Computed values

[r2SCAN] Cu2CdSiSe3S (Cm): κph,a (300 K, r2SCAN BTE) = 3.49 W/m·K, κph(300 K) parallel to b from the Peierls–Boltzmann equation at the r²SCAN level = 3.28 W/m·K, r2SCAN BTE lattice thermal conductivity along c at 300 K = 3.14 W/m·K, phonon mean-free-path at a normalised accumulated thermal conductivity of 0.5 at 300 K (Peierls–Boltzmann equation, r²SCAN) = 141.0 nm, isotopically pure average lattice thermal conductivity at 300 K (r2SCAN, BTE) = 3.26 W/m·K, 4ph scattering rate Γ_4ph normalised by the total rate for heat-carrying modes at 300 K (BTE with r2SCAN force constants) = 14.5 %
[r2SCAN] tetragonal lanthanum oxide fluoride: κph,a (300 K, r2SCAN BTE) = 8.40 W/m·K, κph(300 K) parallel to b from the Peierls–Boltzmann equation at the r²SCAN level = 8.40 W/m·K, r2SCAN BTE lattice thermal conductivity along c at 300 K = 4.78 W/m·K, phonon mean-free-path at a normalised accumulated thermal conductivity of 0.5 at 300 K (Peierls–Boltzmann equation, r²SCAN) = 16.3 nm, isotopically pure average lattice thermal conductivity at 300 K (r2SCAN, BTE) = 7.20 W/m·K, 4ph scattering rate Γ_4ph normalised by the total rate for heat-carrying modes at 300 K (BTE with r2SCAN force constants) = 6.0 %
[r²SCAN+rVV10] AgGa3As2Se2 (P-4m2): κph,a (300 K, r2SCAN BTE) = 3.01 W/m·K, κph(300 K) parallel to b from the Peierls–Boltzmann equation at the r²SCAN level = 3.01 W/m·K, r2SCAN BTE lattice thermal conductivity along c at 300 K = 0.85 W/m·K, phonon mean-free-path at a normalised accumulated thermal conductivity of 0.5 at 300 K (Peierls–Boltzmann equation, r²SCAN) = 11.9 nm, isotopically pure average lattice thermal conductivity at 300 K (r2SCAN, BTE) = 2.31 W/m·K, 4ph scattering rate Γ_4ph normalised by the total rate for heat-carrying modes at 300 K (BTE with r2SCAN force constants) = 21.9 %
[r2SCAN] NaGeIO6 (P312): κph,a (300 K, r2SCAN BTE) = 15.82 W/m·K, κph(300 K) parallel to b from the Peierls–Boltzmann equation at the r²SCAN level = 15.82 W/m·K, r2SCAN BTE lattice thermal conductivity along c at 300 K = 1.72 W/m·K, phonon mean-free-path at a normalised accumulated thermal conductivity of 0.5 at 300 K (Peierls–Boltzmann equation, r²SCAN) = 39.2 nm, isotopically pure average lattice thermal conductivity at 300 K (r2SCAN, BTE) = 11.25 W/m·K, 4ph scattering rate Γ_4ph normalised by the total rate for heat-carrying modes at 300 K (BTE with r2SCAN force constants) = 9.6 %
[r²SCAN+rVV10] In2SbAs (I-42d) (remark: without scattering by electrons): κph,a (300 K, r2SCAN BTE) = 12.75 W/m·K, κph(300 K) parallel to b from the Peierls–Boltzmann equation at the r²SCAN level = 12.75 W/m·K, r2SCAN BTE lattice thermal conductivity along c at 300 K = 12.14 W/m·K, isotopically pure average lattice thermal conductivity at 300 K (r2SCAN, BTE) = 12.57 W/m·K, max. principal κL (300 K, BTE, r2SCAN) = 12.75 W/m·K
[r2SCAN] orthorhombic BeSiN2 (Pna21): κph,a (300 K, r2SCAN BTE) = 146.84 W/m·K, κph(300 K) parallel to b from the Peierls–Boltzmann equation at the r²SCAN level = 140.96 W/m·K, r2SCAN BTE lattice thermal conductivity along c at 300 K = 145.78 W/m·K, phonon mean-free-path at a normalised accumulated thermal conductivity of 0.5 at 300 K (Peierls–Boltzmann equation, r²SCAN) = 192.4 nm, isotopically pure average lattice thermal conductivity at 300 K (r2SCAN, BTE) = 149.89 W/m·K, 4ph scattering rate Γ_4ph normalised by the total rate for heat-carrying modes at 300 K (BTE with r2SCAN force constants) = 1.8 %
[r2SCAN] olivine-type SnMg2S4: κph,a (300 K, r2SCAN BTE) = 1.92 W/m·K, κph(300 K) parallel to b from the Peierls–Boltzmann equation at the r²SCAN level = 2.85 W/m·K, r2SCAN BTE lattice thermal conductivity along c at 300 K = 3.51 W/m·K, phonon mean-free-path at a normalised accumulated thermal conductivity of 0.5 at 300 K (Peierls–Boltzmann equation, r²SCAN) = 33.6 nm, isotopically pure average lattice thermal conductivity at 300 K (r2SCAN, BTE) = 2.81 W/m·K, 4ph scattering rate Γ_4ph normalised by the total rate for heat-carrying modes at 300 K (BTE with r2SCAN force constants) = 6.4 %
[r2SCAN] MgCu2SiSeS3 (Cm): κph,a (300 K, r2SCAN BTE) = 5.54 W/m·K, κph(300 K) parallel to b from the Peierls–Boltzmann equation at the r²SCAN level = 5.65 W/m·K, r2SCAN BTE lattice thermal conductivity along c at 300 K = 5.26 W/m·K, phonon mean-free-path at a normalised accumulated thermal conductivity of 0.5 at 300 K (Peierls–Boltzmann equation, r²SCAN) = 140.2 nm, isotopically pure average lattice thermal conductivity at 300 K (r2SCAN, BTE) = 5.39 W/m·K, 4ph scattering rate Γ_4ph normalised by the total rate for heat-carrying modes at 300 K (BTE with r2SCAN force constants) = 12.2 %
[r2SCAN] chalcopyrite silver aluminum disulfide: κph,a (300 K, r2SCAN BTE) = 1.20 W/m·K, κph(300 K) parallel to b from the Peierls–Boltzmann equation at the r²SCAN level = 1.20 W/m·K, r2SCAN BTE lattice thermal conductivity along c at 300 K = 1.09 W/m·K, phonon mean-free-path at a normalised accumulated thermal conductivity of 0.5 at 300 K (Peierls–Boltzmann equation, r²SCAN) = 6.9 nm, isotopically pure average lattice thermal conductivity at 300 K (r2SCAN, BTE) = 1.17 W/m·K, 4ph scattering rate Γ_4ph normalised by the total rate for heat-carrying modes at 300 K (BTE with r2SCAN force constants) = 30.9 %
[r2SCAN] Ag2CdGeTe4 (I-4): κph,a (300 K, r2SCAN BTE) = 1.09 W/m·K, κph(300 K) parallel to b from the Peierls–Boltzmann equation at the r²SCAN level = 1.09 W/m·K, r2SCAN BTE lattice thermal conductivity along c at 300 K = 1.12 W/m·K, phonon mean-free-path at a normalised accumulated thermal conductivity of 0.5 at 300 K (Peierls–Boltzmann equation, r²SCAN) = 61.1 nm, isotopically pure average lattice thermal conductivity at 300 K (r2SCAN, BTE) = 1.11 W/m·K, 4ph scattering rate Γ_4ph normalised by the total rate for heat-carrying modes at 300 K (BTE with r2SCAN force constants) = 26.5 %
[r2SCAN] AlMgLiH6 (P321): κph,a (300 K, r2SCAN BTE) = 10.07 W/m·K, κph(300 K) parallel to b from the Peierls–Boltzmann equation at the r²SCAN level = 10.07 W/m·K, r2SCAN BTE lattice thermal conductivity along c at 300 K = 11.87 W/m·K, phonon mean-free-path at a normalised accumulated thermal conductivity of 0.5 at 300 K (Peierls–Boltzmann equation, r²SCAN) = 55.6 nm, isotopically pure average lattice thermal conductivity at 300 K (r2SCAN, BTE) = 11.06 W/m·K, 4ph scattering rate Γ_4ph normalised by the total rate for heat-carrying modes at 300 K (BTE with r2SCAN force constants) = 5.0 %
[r2SCAN] Ni3Nb2Se8 (Pbam): κph,a (300 K, r2SCAN BTE) = 3.98 W/m·K, κph(300 K) parallel to b from the Peierls–Boltzmann equation at the r²SCAN level = 2.60 W/m·K, r2SCAN BTE lattice thermal conductivity along c at 300 K = 18.41 W/m·K, phonon mean-free-path at a normalised accumulated thermal conductivity of 0.5 at 300 K (Peierls–Boltzmann equation, r²SCAN) = 67.1 nm, isotopically pure average lattice thermal conductivity at 300 K (r2SCAN, BTE) = 8.63 W/m·K, 4ph scattering rate Γ_4ph normalised by the total rate for heat-carrying modes at 300 K (BTE with r2SCAN force constants) = 3.8 %
[r²SCAN+rVV10] LiGe3SbTe5 (R3m): κph,a (300 K, r2SCAN BTE) = 1.26 W/m·K, κph(300 K) parallel to b from the Peierls–Boltzmann equation at the r²SCAN level = 1.26 W/m·K, r2SCAN BTE lattice thermal conductivity along c at 300 K = 0.48 W/m·K, phonon mean-free-path at a normalised accumulated thermal conductivity of 0.5 at 300 K (Peierls–Boltzmann equation, r²SCAN) = 6.7 nm, isotopically pure average lattice thermal conductivity at 300 K (r2SCAN, BTE) = 1.00 W/m·K, 4ph scattering rate Γ_4ph normalised by the total rate for heat-carrying modes at 300 K (BTE with r2SCAN force constants) = 14.2 %
[r2SCAN] Be2MgSe3 (Cc): κph,a (300 K, r2SCAN BTE) = 20.00 W/m·K, κph(300 K) parallel to b from the Peierls–Boltzmann equation at the r²SCAN level = 18.92 W/m·K, r2SCAN BTE lattice thermal conductivity along c at 300 K = 19.26 W/m·K, phonon mean-free-path at a normalised accumulated thermal conductivity of 0.5 at 300 K (Peierls–Boltzmann equation, r²SCAN) = 152.3 nm, isotopically pure average lattice thermal conductivity at 300 K (r2SCAN, BTE) = 21.49 W/m·K, 4ph scattering rate Γ_4ph normalised by the total rate for heat-carrying modes at 300 K (BTE with r2SCAN force constants) = 6.5 %
[r²SCAN+rVV10] ordered Mg0.5Zn0.5Se0.5S0.5 (P3m1): κph,a (300 K, r2SCAN BTE) = 18.85 W/m·K, κph(300 K) parallel to b from the Peierls–Boltzmann equation at the r²SCAN level = 18.85 W/m·K, r2SCAN BTE lattice thermal conductivity along c at 300 K = 13.60 W/m·K, phonon mean-free-path at a normalised accumulated thermal conductivity of 0.5 at 300 K (Peierls–Boltzmann equation, r²SCAN) = 99.2 nm, isotopically pure average lattice thermal conductivity at 300 K (r2SCAN, BTE) = 17.96 W/m·K, 4ph scattering rate Γ_4ph normalised by the total rate for heat-carrying modes at 300 K (BTE with r2SCAN force constants) = 14.5 %
[r2SCAN] Sn2ZrO6 (P4_2/mnm): κph,a (300 K, r2SCAN BTE) = 22.71 W/m·K, κph(300 K) parallel to b from the Peierls–Boltzmann equation at the r²SCAN level = 22.71 W/m·K, r2SCAN BTE lattice thermal conductivity along c at 300 K = 29.79 W/m·K, phonon mean-free-path at a normalised accumulated thermal conductivity of 0.5 at 300 K (Peierls–Boltzmann equation, r²SCAN) = 78.2 nm, isotopically pure average lattice thermal conductivity at 300 K (r2SCAN, BTE) = 25.97 W/m·K, 4ph scattering rate Γ_4ph normalised by the total rate for heat-carrying modes at 300 K (BTE with r2SCAN force constants) = 3.9 %
[r2SCAN] Cs3BAsP (Cc): κph,a (300 K, r2SCAN BTE) = 0.40 W/m·K, κph(300 K) parallel to b from the Peierls–Boltzmann equation at the r²SCAN level = 0.29 W/m·K, r2SCAN BTE lattice thermal conductivity along c at 300 K = 0.38 W/m·K, phonon mean-free-path at a normalised accumulated thermal conductivity of 0.5 at 300 K (Peierls–Boltzmann equation, r²SCAN) = 13.3 nm, isotopically pure average lattice thermal conductivity at 300 K (r2SCAN, BTE) = 0.35 W/m·K, 4ph scattering rate Γ_4ph normalised by the total rate for heat-carrying modes at 300 K (BTE with r2SCAN force constants) = 18.1 %
[r²SCAN+rVV10] BiAs2S4 (P1): κph,a (300 K, r2SCAN BTE) = 0.60 W/m·K, κph(300 K) parallel to b from the Peierls–Boltzmann equation at the r²SCAN level = 0.67 W/m·K, r2SCAN BTE lattice thermal conductivity along c at 300 K = 0.57 W/m·K, phonon mean-free-path at a normalised accumulated thermal conductivity of 0.5 at 300 K (Peierls–Boltzmann equation, r²SCAN) = 16.7 nm, isotopically pure average lattice thermal conductivity at 300 K (r2SCAN, BTE) = 0.60 W/m·K, 4ph scattering rate Γ_4ph normalised by the total rate for heat-carrying modes at 300 K (BTE with r2SCAN force constants) = 11.4 %
[r²SCAN+rVV10] ZnBaCl4 (Pnna): κph,a (300 K, r2SCAN BTE) = 0.74 W/m·K, κph(300 K) parallel to b from the Peierls–Boltzmann equation at the r²SCAN level = 0.66 W/m·K, r2SCAN BTE lattice thermal conductivity along c at 300 K = 0.49 W/m·K, phonon mean-free-path at a normalised accumulated thermal conductivity of 0.5 at 300 K (Peierls–Boltzmann equation, r²SCAN) = 9.6 nm, isotopically pure average lattice thermal conductivity at 300 K (r2SCAN, BTE) = 0.63 W/m·K, 4ph scattering rate Γ_4ph normalised by the total rate for heat-carrying modes at 300 K (BTE with r2SCAN force constants) = 23.6 %
[r2SCAN] moissanite-6H (carborundum): κph,a (300 K, r2SCAN BTE) = 420.59 W/m·K, κph(300 K) parallel to b from the Peierls–Boltzmann equation at the r²SCAN level = 420.59 W/m·K, r2SCAN BTE lattice thermal conductivity along c at 300 K = 267.30 W/m·K, phonon mean-free-path at a normalised accumulated thermal conductivity of 0.5 at 300 K (Peierls–Boltzmann equation, r²SCAN) = 640.1 nm, isotopically pure average lattice thermal conductivity at 300 K (r2SCAN, BTE) = 416.91 W/m·K, 4ph scattering rate Γ_4ph normalised by the total rate for heat-carrying modes at 300 K (BTE with r2SCAN force constants) = 1.1 %; vs expt.: thermal conductivity = 4.9 W/(cm K) (6H, single crystal, in the basal plane, 300 K, n-type, N impurity 1e17 per cm3, longitudinal heat flow), thermal conductivity = 273 W/(m K) (6H, single crystal, along c, 300 K, semi-insulating)
[r2SCAN] ilmenite-type MgSnO3 (R-3): κph,a (300 K, r2SCAN BTE) = 14.02 W/m·K, κph(300 K) parallel to b from the Peierls–Boltzmann equation at the r²SCAN level = 14.02 W/m·K, r2SCAN BTE lattice thermal conductivity along c at 300 K = 13.07 W/m·K, phonon mean-free-path at a normalised accumulated thermal conductivity of 0.5 at 300 K (Peierls–Boltzmann equation, r²SCAN) = 93.8 nm, isotopically pure average lattice thermal conductivity at 300 K (r2SCAN, BTE) = 14.03 W/m·K, 4ph scattering rate Γ_4ph normalised by the total rate for heat-carrying modes at 300 K (BTE with r2SCAN force constants) = 3.7 %; vs expt.: MgSnO3 (phase not stated): thermal conductivity = 0.0808 W/(cm K) (321.7 K, bulk density 5.18 g/cm3, water absorption 0.26%)
[r2SCAN] germanium(IV) nitride (P31c): κph,a (300 K, r2SCAN BTE) = 38.68 W/m·K, κph(300 K) parallel to b from the Peierls–Boltzmann equation at the r²SCAN level = 38.68 W/m·K, r2SCAN BTE lattice thermal conductivity along c at 300 K = 59.13 W/m·K, phonon mean-free-path at a normalised accumulated thermal conductivity of 0.5 at 300 K (Peierls–Boltzmann equation, r²SCAN) = 349.9 nm, isotopically pure average lattice thermal conductivity at 300 K (r2SCAN, BTE) = 49.41 W/m·K, 4ph scattering rate Γ_4ph normalised by the total rate for heat-carrying modes at 300 K (BTE with r2SCAN force constants) = 3.0 %
[r2SCAN] La2AlTe (Cmcm) (remark: without scattering by electrons or spins; metallic, and in good metals electrons carry most of the heat; the lattice part leaves out scattering by electrons, so may be too high): κph,a (300 K, r2SCAN BTE) = 10.10 W/m·K, κph(300 K) parallel to b from the Peierls–Boltzmann equation at the r²SCAN level = 2.89 W/m·K, r2SCAN BTE lattice thermal conductivity along c at 300 K = 9.45 W/m·K, isotopically pure average lattice thermal conductivity at 300 K (r2SCAN, BTE) = 7.57 W/m·K, lattice thermal conductivity along the most conductive direction at 300 K (r2SCAN) = 10.10 W/m·K
[r²SCAN+rVV10] HgZnSn2As4 (I-4) (remark: without scattering by electrons): κph,a (300 K, r2SCAN BTE) = 4.28 W/m·K, κph(300 K) parallel to b from the Peierls–Boltzmann equation at the r²SCAN level = 4.28 W/m·K, r2SCAN BTE lattice thermal conductivity along c at 300 K = 3.93 W/m·K, isotopically pure average lattice thermal conductivity at 300 K (r2SCAN, BTE) = 4.21 W/m·K, max. principal κL (300 K, BTE, r2SCAN) = 4.28 W/m·K